According to PBEsol ΔSCF on r2SCAN+rVV10 geometries, a surface Ta atom (bonded to 5 N, and to C of the adsorbate; 0.6 Å below the adsorbate-free surface's top heavy atom; one of 3 alike) beside intact adsorbed hexafluorobutadiene on bare cubic TaN(100), distorted (coverage 0.65 per nm²) (remark: its lab check passed, but had no case like this; the thin slab distorts; the surface is metastable, as it has a lower form; the slab is probably too thin, so it may be 0.4 eV off; at best metastable, as a reacted form is lower) has a Ta 4f7/2 relative binding energy (substrate line set to zero) of -0.34 eV.